First-principles data

DFT-PBEsol run on CuInP2S6-type monolayer of CuGaP2S6 in its polar form, the polar form is taken with its dipole pointing up, in an applied vertical field D/ε0, positive upward, atoms held fixed (remark: not checked against measurements) finished: computed Eg (E_ext = -2 V/nm) = 1.570 eV, computed Eg (E_ext = -1 V/nm) = 1.581 eV, computed Eg (E_ext = -0.4 V/nm) = 1.586 eV, computed Eg (E_ext = 0 V/nm) = 1.589 eV, computed Eg (E_ext = 0.4 V/nm) = 1.592 eV, computed Eg (E_ext = 1 V/nm) = 1.587 eV